First-principles data

We ran r2SCAN on ScZrCd (space group I4mm) and found that its ΔH$_f$ is -0.19 eV atom⁻¹. We ran r2SCAN on ScSn$_3$ (space group Cmcm) and found that its ΔH$_f$ is -0.33 eV atom⁻¹. We ran r2SCAN on HoAg₂Al (space group Fm3̄m) and found that its ΔH$_f$ is -0.35 eV atom⁻¹. When CsAuO (space group Cmcm) is calculated with r²SCAN+rVV10, the ΔH$_f$ is -0.90 eV atom⁻¹.